Q: What does r²SCAN on r²SCAN+rVV10 geometries give for Al in place of Hf at the 180° domain wall on (010) in polar orthorhombic (Pca21) HfO2 (with the tetragonal pattern kept and the polar layers in register, at +1% biaxial strain across the polar axis, charge -1, defect at (0, 0, 0) of the non-polar parent's cell, one defect per 53 Å² of wall, wall moving with oxygen staying in its cation tetrahedron) (remark: not checked against measurements)?
A: The pristine-wall migration barrier for the same area of wall is 0.330 eV.

Task: estimate the r²SCAN+rVV10 result for Mg in place of Ti at the 180° domain wall on (100) in tetragonal BaTiO3 (with a and b clamped to SrTiO3, charge -2, defect at (0.5, 0.5, 0.5) of the non-polar parent's cell, one defect per 65 Å² of wall, wall moving held flat) (remark: not checked against measurements).
Answer: pristine-wall migration barrier for the same area of wall 0.321 eV

Task: estimate the r²SCAN+rVV10 result for substitutional Y_Hf defect at the (010) 180° domain wall of Pca2_1 Hf0.5Zr0.5O2 (tetragonal pattern not reversed, polar layers in register, cations ordered plane by plane alternating along c, biaxially strained -1% across the polar axis, charge -1, defect at (0, 0, 0) of the non-polar parent's unit cell, 53 Å² of wall per defect, wall moves with O kept in its cation tetrahedron) (remark: not checked against measurements).
Answer: pristine-wall migration barrier for the same area of wall 0.097 eV

Q: What does r²SCAN+rVV10 give for substitutional Si_Hf defect at the (010) 180° domain wall of Pca2_1 HfO2 (with the tetragonal pattern reversed and the polar layers in register, which is locally Pbca, at -2% biaxial strain across the polar axis, charge 0, defect at (0, 0, 0) of the non-polar parent's cell, one defect per 52 Å² of wall, wall moving with oxygen crossing the cation plane) (remark: not checked against measurements)?
A: The pristine-wall migration barrier for the same area of wall is 0.739 eV.

Task: estimate the r²SCAN on r²SCAN+rVV10 geometries result for Zr in place of Al at the 180° domain wall on (21-30) in wurtzite AlN (an IDB* with a kink every 2½ cells, whose step moves those kinks, charge +1, one defect per 123 Å² of wall) (remark: not checked against measurements).
Answer: pristine-wall migration barrier for the same area of wall 1.519 eV

Task: estimate the r²SCAN+rVV10 result for Ta in place of Hf paired with N in place of O at the 180° domain wall on (100) in polar orthorhombic (Pca21) HfO2 (opposite tetragonal pattern on the two sides of the wall, polar layers matched, in the 0 charge state, at (0, 0, 0) plus (0.25, -0.25, 0.25) of the non-polar parent cell, 3-fold O position, 51 Å² wall area per defect, oxygen crosses the cation plane during wall motion) (remark: not checked against measurements).
Answer: pristine-wall migration barrier for the same area of wall 0.097 eV

Task: estimate the PBEsol on r²SCAN+rVV10 geometries result for substitutional La_Hf defect at the (010) 180° domain wall of Pca2_1 HfO2 (with the tetragonal pattern reversed and the polar layers in register, which is locally Pbca, at -2% biaxial strain across the polar axis, charge -1, defect at (0, 0, 0) of the non-polar parent's cell, one defect per 52 Å² of wall, wall moving with oxygen crossing the cation plane) (remark: not checked against measurements).
Answer: pristine-wall migration barrier for the same area of wall 0.724 eV

Q: What does r²SCAN on r²SCAN+rVV10 geometries give for Ce in place of Hf at the 180° domain wall on (010) in polar orthorhombic (Pca21) Hf0.5Zr0.5O2 (with the tetragonal pattern kept and the polar layers in register, cations ordered in planes that alternate along c, charge 0, defect at (0, 0, 0) of the non-polar parent's cell, one defect per 53 Å² of wall, wall moving with oxygen staying in its cation tetrahedron) (remark: not checked against measurements)?
A: The pristine-wall migration barrier for the same area of wall is 0.158 eV.

Q: What does LDA on r²SCAN+rVV10 geometries give for O_i at the 180° domain wall on (100) in o-phase HfO2 (space group 29, Pca2₁) (tetragonal order reversed, polar layers in registry, q = -2 e, defect site (0, 0, 0.5) referred to the non-polar parent cell, 1 defect / 51 Å² of wall, O-through-cation-plane wall motion) (remark: not checked against measurements)?
A: The pristine-wall migration barrier for the same area of wall is 0.124 eV.

Q: What does PBEsol on r²SCAN+rVV10 geometries give for Y in place of Hf paired with a vacancy of O at the 180° domain wall on (100) in polar orthorhombic (Pca21) HfO2 (with the tetragonal pattern reversed and the polar layers in register, charge +1, defect at (0, 0, 0) and (-0.25, -0.25, -0.25) of the non-polar parent's cell, 3-fold O site, one defect per 51 Å² of wall, wall moving with oxygen crossing the cation plane) (remark: not checked against measurements)?
A: The pristine-wall migration barrier for the same area of wall is 0.103 eV.